{"compound": "otherwise H-covered Ge(001)-2×1", "system": "reaction CH3* + H* → CH4(g) (recombinative desorption) at facing atoms of two dimer rows (Ge-CH3 and Ge-H), 2.56 nm² cell", "method": "RPBE//r2SCAN+rVV10", "remark": "r2SCAN+rVV10 missed its lab check on barriers", "reaction barrier [eV]": 2.15, "reverse barrier from the adsorbed products [eV]": 1.19}